hybrid DFT (HSE06) predicts that a silicon vacancy close to the Si(001)/Si<sub>4</sub>O<sub>5</sub>N<sub>2</sub> interface (0.6 Å into the Si from interface 2, at a site bonded to 2 O + 2 Si) (remark: one site in one model; a metastable level; a nearby site is lower; a lower state of another sort isn't counted; the defect moves or rebonds away from this site; includes a wider rearrangement of the stack; its rebonding leaves an atom further out short of a bond; this method missed its lab check) has an ε(0/-1) − E<sub>VBM</sub>, Si of 1.10 eV, an E<sub>C</sub> − E<sub>t</sub> (0/-1, Si) of 0.02 eV, a thermodynamic transition level ε(0/-1) relative to the valence band maximum of amorphous Si<sub>4</sub>O<sub>5</sub>N<sub>2</sub> of 3.31 eV, a depth of the (0/-1) defect level below the conduction band edge of amorphous Si<sub>4</sub>O<sub>5</sub>N<sub>2</sub> of 2.69 eV, an ε(-1/-2) − E<sub>VBM</sub>, Si of 0.99 eV and an E<sub>C</sub> − E<sub>t</sub> (-1/-2, Si) of 0.13 eV.
TASK predicts that the hydrogen–nitrogen-vacancy complex in the vicinity of the Si(001)–Si<sub>2</sub>N<sub>2</sub>O interface (0.2 Å into the Si from interface 1) (remark: one site in one model; one charge is only metastable; the passivant doesn't stay bonded at the defect; includes a wider rearrangement of the stack; its depth differs with its charge; the same calculation in HSE06 missed its lab check) has an ε(+2/+1) − E<sub>VBM</sub>, Si of -0.45 eV.
hybrid DFT (HSE06) gives B-for-Si substitution near the SiO<sub>2</sub>/Si(001) interface (0.6 Å into the Si from interface 1) (remark: one site in one model; this method missed its lab check) an ε(0/-1) − E<sub>VBM</sub>, Si of 0.64 eV.
HISS gives a silicon vacancy close to the Si(001)/HfSiO<sub>4</sub> interface (4.6 Å into the Si from interface 1, the upper (001) face of Si against HfSiO4, at a site bonded to 4 Si) (remark: one site in one model; a nearby site is lower; a lower state of another sort isn't counted; not converged with the cell's size; the same calculation in HSE06 missed its lab check) an ε(+1/0) − E<sub>VBM</sub>, Si of 0.28 eV, an ε(0/-1) − E<sub>VBM</sub>, Si of 1.00 eV and an ε(-1/-2) − E<sub>VBM</sub>, Si of 1.40 eV.
TASK predicts that a Si vacancy near the interface of HfO2 on Si(001) (1.7 Å into the Si from interface 1, the upper (001) face of Si against HfO2, at a site bonded to 4 Si) (remark: one site in one model; a metastable level in HSE06; the defect moves or rebonds away from this site; includes a wider rearrangement of the stack; the carrier is trapped on other atoms nearby; the same calculation in HSE06 missed its lab check) has an ε(-1/-2) − E<sub>VBM</sub>, Si of 0.80 eV.
TASK predicts that a silicon vacancy close to the Si(111)/Si<sub>3</sub>N<sub>4</sub> interface (0.7 Å into the Si from interface 1, at a site bonded to 1 N + 3 Si) (remark: one site in one model; the defect moves or rebonds away from this site; includes a wider rearrangement of the stack; the same calculation in HSE06 missed its lab check) has an ε(+2/+1) − E<sub>VBM</sub>, Si of 0.01 eV.
DFT (r2SCAN) predicts that an O vacancy near the interface in Hf<sub>0.5</sub>Zr<sub>0.5</sub>O<sub>2</sub>/SiO<sub>2</sub>/Si(001) (0.6 Å into the amorphous SiO2 from interface 2, the first interface of SiO2 with Hf0.5Zr0.5O2, at a site bonded to 2 Si) (remark: one site in one model; a metastable level in HSE06; the carrier is trapped on other atoms nearby; not converged with the cell's size; the same calculation in HSE06 missed its lab check) has an ε(+2/+1) − E<sub>VBM</sub>, Si of 0.74 eV.
TASK predicts that interstitial O near the interfaces of ZrO<sub>2</sub> over SiO<sub>2</sub> on Si(001) (1.5 Å into the amorphous SiO2 from interface 3, the second interface of SiO2 with ZrO2, bonded to 1 O + 1 Si at charge 0, bonded to 2 Si at charge -2) (remark: one site in one model; one charge is only metastable; not converged with the cell's size; the same calculation in HSE06 missed its lab check) has an ε(0/-1) − E<sub>VBM</sub>, Si of -1.10 eV, an ε(0/-2) − E<sub>VBM</sub>, Si of -1.22 eV and an ε(-1/-2) − E<sub>VBM</sub>, Si of -1.34 eV.
hybrid DFT (HSE06) predicts that a Si vacancy near the interface of Al2O3 on Si(001) (3.0 Å into the Si from interface 2, the lower (001) face of Si against Al2O3, at a site bonded to 4 Si) (remark: one site in one model; includes a wider rearrangement of the stack; this method missed its lab check) has an ε(-1/-2) − E<sub>VBM</sub>, Si of 0.81 eV, an E<sub>C</sub> − E<sub>t</sub> (-1/-2, Si) of 0.32 eV, a thermodynamic transition level ε(-1/-2) relative to the valence band maximum of amorphous Al<sub>2</sub>O<sub>3</sub> of 4.22 eV and a depth of the (-1/-2) defect level below the conduction band edge of amorphous Al<sub>2</sub>O<sub>3</sub> of 1.21 eV.